DFT results

amorphous InGaZnO4, Ga atom (bonded to 4 O at 1.84 to 1.90 Å) (the higher in coupling of 2 such), defect-free, quenched sample 3 / r²SCAN (remark: such values missed their lab check; a learned potential made the glass) / ⁷¹Ga C_Q: 14.7 MHz / η (EFG): 0.18